crystal & space group & system & theory & remark & result \\
\hline
InBiSe2 (10-10) surface & R-3m, rhombohedral & 8.5 Å film & r2SCAN & - & valence band maximum below the vacuum level 4.38 eV \\
Cd2Mn3O8 & C2/m, monoclinic & N incorporated on the O sublattice (site 1 of 3), 1 in 16 & r2SCAN & not the ground state; doubtful & total magnetic moment per cell 17 μB; maximum spin magnetic moment on a single atom 2.681 μB \\
Pd2Si & Fm-3m, cubic & Al incorporated on the Si sublattice, 1 in 8 & PBEsol & - & energy of substitution -0.11 eV \\
BaMnIrAs2 & I-4m2 & - & r2SCAN & not the ground state & electronic density of states near the Fermi level (within about 0.4 eV) 0.585 states/eV per atom; spin polarization ratio near the Fermi energy 31.05 %; maximum spin magnetic moment on a single atom 3.620 μB \\
Mg4Au5Al & P4/mmm & (101) surface, 12.7 Å film & HSE06 & - & calculated E_gap 0.00 eV \\
Pd3Bi3Sb & R-3, rhombohedral & As incorporated on the Bi sublattice, 1 in 12 & vdW-DF-C09 & - & electronic density of states near the Fermi level (within about 0.4 eV) 0.468 states/eV per atom \\
Y5RhPd4 (110) surface & P4/mmm, tetragonal & 4.9 Å film & HSE06 & - & calculated E_gap 0.00 eV \\
La2Co4Ge3As & P4mm, tetragonal & neutral Ge antisite on the Co site (next to 2 As and 2 Ge), 30-atom cell & r2SCAN & - & electronic density of states near the Fermi level (within about 0.4 eV) 0.575 states/eV per atom; spin polarization ratio near the Fermi energy -8.47 %; total magnetic moment per cell 9.932 μB; maximum spin magnetic moment on a single atom 1.303 μB \\
CuAgCdGeSTe3 & P1, triclinic & - & r2SCAN & - & V/N 27.8 Å³/atom \\
Y2Pd6B & Fm-3m, cubic & Co incorporated on the Pd sublattice, 1 in 24 & r2SCAN & - & electronic density of states near the Fermi level (within about 0.4 eV) 0.390 states/eV per atom \\
Au2MgSiS3Se & Cm & - & PET-MAD-S 1.6 (machine-learned potential) & - & V/N 22.2 Å³/atom \\
Ga3AlP3Sb & P3m1 & Ni substituting for Ga (site 2 of 6), 1 in 18 & PBEsol & doubtful: the cell isn't fully relaxed & calculated gap between the highest occupied and lowest unoccupied levels 0.000 eV \\
CdCN2 & R-3m, rhombohedral & Pb incorporated on the Cd sublattice, 1 in 13 & PBEsol & - & calculated maximum bandgap in the neighbourhood of the Fermi energy 2.429 eV; calculated gap between the highest occupied and lowest unoccupied levels 2.429 eV \\
MgV4S8 & F-43m & (001) surface, 4.9 Å film & LDA & - & total magnetic moment per atom 0.46 Bohr magnetons per atom \\
TaRh2Al (110) surface & P4/mmm, tetragonal & 8.1 Å film & PBEsol & - & surface energy 2.65 J/m^2 \\
BaCuBiAs (100) surface & P4/nmm, tetragonal & 8.7 Å film & SevenNet-0 (machine-learned potential) & - & surface energy 0.32 J/m^2 \\
RbO2F2 (010) surface & C2/m, monoclinic & 8.8 Å film & HSE06 & - & electron affinity 5.25 eV \\
SrPdSb (11-20) surface & P6_3/mmc, hexagonal & 11.2 Å film & HSE06 & doubtful: it includes the strain energy of another functional's geometry & surface energy 0.92 J/m^2 \\
CrIr3 & Pm-3m & Ni substituting for Ir, 4.17% Ni & PBEsol+DMFT & - & largest screened d-shell local moment in the paramagnetic phase 1.040 μB; largest instantaneous d-shell magnetic moment 2.265 μB \\
Sr5SnSe6 (010) surface & C2/m, monoclinic & 13.1 Å film & r2SCAN & - & electron affinity 1.49 eV \\
IrCo3Te8 & C2/m, monoclinic & - & rVV10 & - & lowest zone-centre optic mode frequency (negative when imaginary) 54.24 cm-1 \\
RbKSc2As2O & I4mm & (100) surface, 8.7 Å film & HSE12s & - & electron affinity 1.56 eV \\
ordered Ga0.4Al0.6P & I-4m2, tetragonal & neutral interstitial O, 50-atom cell & M11 & - & calculated maximum bandgap in the neighbourhood of the Fermi energy 7.072 eV; calculated gap between the highest occupied and lowest unoccupied levels 7.072 eV \\
rock-salt PbTe & Fm-3m & Zn substituting for Pb, 1 in 16 & r2SCAN & - & cell parameter a 6.549 Å; average distance from the dopant site to its 6 nearest neighbors 3.194 Å; ΔV_atom/V_atom 0.598 % \\